First-principles data

We ran RPBE on Cu4/Cu(111) (most stable structure located, not reacted with the substrate) (remark: the same calculation in r2SCAN+rVV10 missed its lab check) and found that its binding energy per atom against isolated adatoms (positive if bound) is 0.21 eV, its energy to detach one atom as an isolated adatom is 0.41 eV, its energy per atom relative to the bulk metal is 0.49 eV, its binding energy per atom against free atoms (positive if bound) is 2.55 eV and its energy to split into adsorbed clusters of 2 and 2 atoms is 0.57 eV. We ran RPBE on a cluster of 4 Mn atoms on the clean Ti termination of TiN(111) (most stable structure located, not reacted with the substrate) (remark: the same calculation in r2SCAN+rVV10 missed its lab check; the program warned about an electronic state; the slab's magnetism may be an artefact) and found that its binding energy per atom against isolated adatoms (positive if bound) is 0.24 eV and its energy to detach one atom as an isolated adatom is 0.23 eV. When the clean Ta-terminated θ-TaN(0001) surface with an adsorbed Mo_2 cluster (most stable structure located, not reacted with the substrate) is calculated with RPBE (remark: the same calculation in r2SCAN+rVV10 missed its lab check), the binding energy per atom against isolated adatoms (positive if bound) is 0.36 eV, the energy to detach one atom as an isolated adatom is 0.71 eV, the energy per atom relative to the bulk metal is 0.53 eV and the binding energy per atom against free atoms (positive if bound) is 5.12 eV. When W_3/TiC(100) (clean surface) (most stable structure located, not reacted with the substrate) is calculated with DFT (PBEsol) (remark: the same calculation in r2SCAN+rVV10 missed its lab check; rests on an intact structure that is metastable against reacting with the surface), the binding energy per atom against isolated adatoms (positive if bound) is 0.71 eV, the energy to detach one atom as an isolated adatom is 1.71 eV, the energy per atom relative to the bulk metal is 2.52 eV and the binding energy per atom against free atoms (positive if bound) is 6.62 eV. We ran DFT (PBEsol) on a 2-atom Ru cluster on monolayer MoSe2 (lowest form found, unreacted with the surface) (remark: the same calculation in r2SCAN+rVV10 missed its lab check; rests on an intact structure that is metastable against reacting with the surface; a cluster changed between flat and heaped in this method; the flat form isn't level) and found that its binding energy per atom against isolated adatoms (positive if bound) is 0.22 eV, its energy to detach one atom as an isolated adatom is 0.44 eV, its energy per atom relative to the bulk metal is 4.21 eV and its binding energy per atom against free atoms (positive if bound) is 3.56 eV. When the Mo_3 cluster on α-cristobalite SiO₂(101) (2.4 OSiMe3/nm², 2.4 OH/nm²) (most stable structure located, not reacted with the substrate) is calculated with r²SCAN+rVV10 (remark: this method missed its lab check; an atom lies within the surface; may include a change of the surface itself; rests on an intact structure that is metastable against reacting with the surface), the binding energy per atom against isolated adatoms (positive if bound) is 1.47 eV and the energy to detach one atom as an isolated adatom is 1.76 eV. When a 2-atom Cu cluster on chlorinated monoclinic HfO2(-111), with 2.3 terminal Cl and 6.9 bridging Cl per nm² (lowest-energy isomer located, incl. any surface reaction) is calculated with rev-vdW-DF2 (remark: the same calculation in r2SCAN+rVV10 missed its lab check; it reacts with the surface, and a lower structure may well be missing), the binding energy per atom against isolated adatoms (positive if bound) is 0.13 eV, the energy per atom relative to the bulk metal is 1.78 eV and the binding energy per atom against free atoms (positive if bound) is 1.82 eV. When a 6-atom Rh cluster on Ru(0001), with a quarter layer of O in hcp hollows (2×2) (lowest form found, unreacted with the surface) is calculated with r²SCAN+rVV10 (remark: this method missed its lab check; a larger cell may hold a lower, longer shape; rests on an intact structure that is metastable against reacting with the surface; the program warned about an electronic state; the slab's magnetism may be an artefact), the binding energy per atom against isolated adatoms (positive if bound) is 0.73 eV and the energy to detach one atom as an isolated adatom is 1.19 eV. We ran DFT (PBEsol) on Co 2-mer on monolayer hexagonal BN (most stable structure located, not reacted with the substrate) (remark: the same calculation in r2SCAN+rVV10 missed its lab check) and found that its binding energy per atom against isolated adatoms (positive if bound) is 1.27 eV, its energy to detach one atom as an isolated adatom is 2.54 eV, its energy per atom relative to the bulk metal is 3.65 eV and its binding energy per atom against free atoms (positive if bound) is 2.17 eV. We ran DFT (PBEsol) on a 3-atom Au cluster on monolayer 1T-HfS2 (lowest form found, unreacted with the surface) (remark: the same calculation in r2SCAN+rVV10 missed its lab check; rests on an intact structure that is metastable against reacting with the surface) and found that its binding energy per atom against isolated adatoms (positive if bound) is 0.53 eV and its energy to detach one atom as an isolated adatom is 1.06 eV. We ran DFT (PBEsol) on Au3 cluster on Rh(111) (most stable structure located, not reacted with the substrate) (remark: the same calculation in r2SCAN+rVV10 missed its lab check) and found that its binding energy per atom against isolated adatoms (positive if bound) is 0.19 eV, its energy to detach one atom as an isolated adatom is 0.36 eV, its energy per atom relative to the bulk metal is 0.17 eV and its binding energy per atom against free atoms (positive if bound) is 3.56 eV. We ran rev-vdW-DF2 on a 4-atom Ir cluster on bare AlN(10-10) (lowest form found, unreacted with the surface) (remark: the same calculation in r2SCAN+rVV10 missed its lab check; a larger cell may hold a lower, longer shape; the flat form isn't level) and found that its binding energy per atom against isolated adatoms (positive if bound) is 1.54 eV, its energy to detach one atom as an isolated adatom is 1.75 eV, its energy per atom relative to the bulk metal is 2.12 eV, its binding energy per atom against free atoms (positive if bound) is 5.59 eV and its energy to split into adsorbed clusters of 2 and 2 atoms is 1.96 eV.